At the r2SCAN level, Sc3SiSe (space group P21/m) shows an elastic constant (C44) of 48.6 GPa, an elastic constant (C55) of 22.8 GPa, an elastic constant (C66) of 67.1 GPa, an elastic constant (C15) of -7.1 GPa, an elastic constant (C25) of 1.4 GPa and an elastic constant (C35) of -1.2 GPa.
At the r2SCAN level, YNiSn2 (space group Immm) shows a states at Fermi level with spin-orbit coupling of 0.40 per eV per atom.
According to r2SCAN + spin-orbit coupling, Y2VZnN (space group P4/mmm) has an orbital moments (spins along c, V) of -0.028 μB and an orbital moments (spins along a, V) of -0.023 μB.
At the r2SCAN+rVV10 level, C22H23ClN2O3 (space group P1) shows a volume of 8.8 Å³/atom.
At the r2SCAN level, La2Mn3IrSi4 (space group P-4m2) shows a site moments (Ir) of 0.10 μB.
According to r2SCAN, Sc2FeAl8 (space group P4/mmm) has a net moment of 0.00 μB/atom.
At the r2SCAN+rVV10 shifted to the HSE06 gap level, P2Se3 (space group P21/c) shows a refractive index at 589 nm (along b) of 2.85, a refractive index at 589 nm (along a) of 3.04 and a refractive index at 589 nm (perpendicular to the ab plane) of 3.36.
At the r2SCAN+rVV10 level, NaBiPo2 (space group R-3m) shows a mean Bader charge (Na) of 0.83 e, a mean Bader charge (Bi) of 0.69 e and a mean Bader charge (Po) of -0.76 e.
According to r2SCAN+rVV10, SrPb4S5 (space group Immm) has a nearest neighbours (Pb–S) of 2.97 Å and a nearest neighbours (Sr–S) of 2.98 Å.
At the r2SCAN+U level, Cu3RhF8 (space group P1) shows a nearest neighbours (Cu–F) of 1.90 Å and a nearest neighbours (Rh–F) of 1.96 Å.
At the HSE06 level, TlLa3O6 (space group Cmc21) shows a theoretical band gap of 3.16 eV.
According to r2SCAN+U shifted to the HSE06 gap, CoAuO2 (space group P63/mmc) has a refractive index at long wavelengths of 3.27, an electronic permittivity of 10.7, a refractive index at 589 nm of 4.23, a birefringence at long wavelengths of 0.462, a birefringence at 589 nm of 1.129 and an onset of direct absorption at 1 per μm of 2.32 eV.